Calculations on Hf2N2O (010) (P2_1/m) (3.4 Å thick) with LDA (remark: doubtful: it includes the strain energy of another functional's geometry) yield a surface energy of 1.58 J/m².
With r2SCAN, we obtain for SnHg3S4 (100) (I-42m) (6.0 Å thick) a calculated smallest direct gap of 2.042 eV.
With MACE-MPA-0 (machine-learned potential), we obtain for Mn2Co (001) (I4_1/amd) (5.2 Å thick) (remark: not the ground state) a surface energy of 2.31 J/m².
Calculations on an ultrathin sheet of GeTe (P3m1) (thickness of 2 layers) with r2SCAN (remark: doubtful) yield an electron affinity of 4.00 eV. Experimentally, GeTe (R3m) has an electron affinity of 4.2 eV (2e+20 carriers per cm³, from Al-Al2O3-GeTe junction, tunnelling).
With PBEsol, we obtain for Sr3InO (P6_3/mmc) a formation energy of -1.33 eV per atom.
Calculations on the (100) surface of In2AlNP2 (Imm2) (9.4 Å film) with PBEsol yield an electron affinity of 4.30 eV.
With HISS, we obtain for the (100) surface of Nb6NiCu (I4/mmm) (6.9 Å film) (remark: doubtful: it includes the strain energy of another functional's geometry) a surface energy of 2.42 J/m².
With r2SCAN, we obtain for Mg3Y4Ru2 (110) (P2/m) (13.6 Å thick) a density of states within about 0.2 eV of the Fermi level of 0.729 states/eV per atom.
Calculations on an ultrathin sheet of BaSeS (Cmcm) (layer number N = 1) with HSEsol yield an electron affinity of 3.14 eV.
With rev-vdW-DF2, we obtain for IrAsTe (010) (Pca2_1) (6.2 Å thick) a calculated smallest direct gap of 0.774 eV.
With PBEsol, we obtain for a film with its surfaces parallel to the (11-20) planes of MgZn3Te4 (roughly 11 Å in thickness, outermost Te sites occupied by S) an electron affinity of 3.41 eV.
Calculations on a neutral vacant Al site (next to 9 Al and 3 Ti) in TiAl3 (R-3m) (titanium-rich, 36 atoms/cell) with PET-OMat-S (machine-learned potential) yield a formation energy of 1.54 eV.